| compound | space group | functional | result |
|---|---|---|---|
| intermetallic La₂RuIr₃Ga₄ | P-4m2, tetragonal | DFT-r2SCAN | imaginary part of the interband dielectric function at 0.5 eV 45; imaginary part of the interband dielectric function at 0.75 eV 36; imaginary part of the interband dielectric function at 1 eV 29; imaginary part of the interband dielectric function at 1.25 eV 31; imaginary part of the interband dielectric function at 1.5 eV 33; imaginary part of the interband dielectric function at 2 eV 23 |
| intermetallic SrAg₂Zn₂ | I4/mmm, tetragonal | DFT-r2SCAN | imaginary part of the interband dielectric function at 0.5 eV 66; imaginary part of the interband dielectric function at 0.75 eV 37; imaginary part of the interband dielectric function at 1 eV 31; imaginary part of the interband dielectric function at 1.25 eV 37; imaginary part of the interband dielectric function at 1.5 eV 23; imaginary part of the interband dielectric function at 2 eV 11 |
| intermetallic AgGaAl₄ | P2₁/m, monoclinic | DFT-r2SCAN | imaginary part of the interband dielectric function at 3 eV 11; imaginary part of the interband dielectric function at 5 eV 2.0 |
| barium silver zinc germanide (BaAgZnGe₂) | I-4m2, tetragonal | DFT-r2SCAN | imaginary part of the interband dielectric function at 3 eV 16; imaginary part of the interband dielectric function at 5 eV 6.7 |
| lithium barium tantalum oxide (Li₂Ba₃TaO₆) | P-3m1, trigonal | DFT-r2SCAN | imaginary part of the interband dielectric function at 0.5 eV 4.7; imaginary part of the interband dielectric function at 0.75 eV 1.1; imaginary part of the interband dielectric function at 1 eV 0.45; imaginary part of the interband dielectric function at 1.25 eV 0.26; imaginary part of the interband dielectric function at 1.5 eV 0.34; imaginary part of the interband dielectric function at 2 eV 0.41 |
| intermetallic Sc₃Co | Pnma, orthorhombic | DFT-r2SCAN | imaginary part of the interband dielectric function at 0.5 eV 52; imaginary part of the interband dielectric function at 0.75 eV 35; imaginary part of the interband dielectric function at 1 eV 25; imaginary part of the interband dielectric function at 1.25 eV 22; imaginary part of the interband dielectric function at 1.5 eV 25; imaginary part of the interband dielectric function at 2 eV 22 |
| platinum aluminum silicide (Pt₃AlSi₅) | C2/c, monoclinic | DFT-r2SCAN | imaginary part of the interband dielectric function at 0.5 eV 39; imaginary part of the interband dielectric function at 0.75 eV 29; imaginary part of the interband dielectric function at 1 eV 27; imaginary part of the interband dielectric function at 1.25 eV 18; imaginary part of the interband dielectric function at 1.5 eV 13; imaginary part of the interband dielectric function at 2 eV 8.7 |
| lanthanum bismuth selenide (LaBiSe) | I4/mmm, tetragonal | r²SCAN+rVV10 | imaginary part of the interband dielectric function at 3 eV 10; imaginary part of the interband dielectric function at 5 eV 8.8 |
| magnesium iridium boride (MgIr₂B₂) | I4/mmm, tetragonal | DFT-r2SCAN | imaginary part of the interband dielectric function at 0.5 eV 2.6; imaginary part of the interband dielectric function at 0.75 eV 4.4; imaginary part of the interband dielectric function at 1 eV 9.5; imaginary part of the interband dielectric function at 1.25 eV 14; imaginary part of the interband dielectric function at 1.5 eV 17; imaginary part of the interband dielectric function at 2 eV 18 |
| copper gold indium selenide (CuAuIn₂Se₄) | I-42m, tetragonal | r²SCAN+rVV10 | imaginary part of the interband dielectric function at 3 eV 6.0; imaginary part of the interband dielectric function at 5 eV 8.1 |
| NiCuGa | Cm | DFT-r2SCAN | imaginary part of the interband dielectric function at 3 eV 11; imaginary part of the interband dielectric function at 5 eV 10 |
| intermetallic IrPt₂Sn₄ | R-3m, rhombohedral | DFT-r2SCAN | imaginary part of the interband dielectric function at 0.5 eV 27; imaginary part of the interband dielectric function at 0.75 eV 23; imaginary part of the interband dielectric function at 1 eV 36; imaginary part of the interband dielectric function at 1.25 eV 22; imaginary part of the interband dielectric function at 1.5 eV 17; imaginary part of the interband dielectric function at 2 eV 13 |
| intermetallic W₂Rh₉Cu | P4/mmm, tetragonal | DFT-r2SCAN | imaginary part of the interband dielectric function at 3 eV 27; imaginary part of the interband dielectric function at 5 eV 7.0 |
| intermetallic Ca₂MgIn₉ | P4/mmm, tetragonal | DFT-r2SCAN | imaginary part of the interband dielectric function at 0.5 eV 87; imaginary part of the interband dielectric function at 0.75 eV 85; imaginary part of the interband dielectric function at 1 eV 73; imaginary part of the interband dielectric function at 1.25 eV 48; imaginary part of the interband dielectric function at 1.5 eV 34; imaginary part of the interband dielectric function at 2 eV 15 |
| rock-salt ThC | Fm-3m, cubic | DFT-r2SCAN | imaginary part of the interband dielectric function at 3 eV 5.2; imaginary part of the interband dielectric function at 5 eV 8.7 |
| ordered Sr₀.₅Ca₀.₅AuGe | P-3m1, trigonal | DFT-r2SCAN | imaginary part of the interband dielectric function at 3 eV 3.7; imaginary part of the interband dielectric function at 5 eV 6.9 |